DFT results

LAK on r2SCAN geometries predicts that a Ga atom (bonded to 4 O; 2.71 Å from the defect) at an O vacancy (charge +2; the missing O was bonded to 3 Ga; nearest metals Ga at 1.7 Å, Ga at 2.4 Å, Ga at 2.7 Å, Ga at 2.9 Å and Ga at 3.2 Å) in amorphous Ga-Zn oxide (Ga:Zn = 5:1) (remark: such values missed their lab check; a learned potential made the glass) has a quadrupole coupling C_Q of ⁷¹Ga of 18.7 MHz. r2SCAN predicts that a Ga atom (bonded to 5 O; 3.51 Å from the defect) at an O vacancy with one H 4.1 Å away (charge +1; as H on metal; the missing O was bonded to 3 Ga; the metals nearest to the vacant site are Ga at 2.2 Å, Ga at 2.6 Å, Ga at 2.9 Å, Ga at 3.1 Å and Ga at 3.1 Å) in amorphous In-Ga oxide (In:Ga = 1:5) (remark: such values missed their lab check; a learned potential made the glass) has a quadrupole coupling C_Q of ⁷¹Ga of -14.4 MHz and a field-gradient asymmetry η of 0.82.